CdS in P63mc, on the lattice of CdSe by DFT (LDA) => hole mass (harmonic mean over directions) 0.238 m_e; vs measured: unstrained CdS (wurtzite, P63mc): hole mass = 0.8 m_e